| Compound | System | Functional | Remark | Ga 2p core-level binding energy shift relative to the Ga average in the defect-free film [eV] |
|---|---|---|---|---|
| non-crystalline InGaZnO4 formed by cooling at 270 kelvin per picosecond | Ga atom (neighbours O at 1.90, 1.92, 1.94, 1.97 and 2.02 Å; nearest metal Ga at 2.83 Å), sample 6, generated by quenching, no defect introduced | LAK ΔSCF on r²SCAN geometries | not checked against measurements; a learned potential made the glass | 0.16 |
| amorphous-phase Ga2O3 | Ga atom (with a share of the trapped electrons; neighbours O at 1.86, 1.89 and 1.94 Å; nearest metal Ga at 2.41 Å; 3.6 Å from the defect) at an O vacancy holding one H (charge -1; as H on metal; the missing O was bonded to 4 Ga; nearest metals Ga at 1.9 Å, Ga at 2.1 Å, Ga at 2.2 Å, Ga at 2.3 Å and Ga at 3.2 Å) | LAK ΔSCF on r²SCAN geometries | not checked against measurements; a learned potential made the glass; metals trap two of the electrons, and in HSE06 such forms are almost never as stable as charge +1; without the cell's charged background, about 0.2 eV higher per unit of positive charge | -0.48 |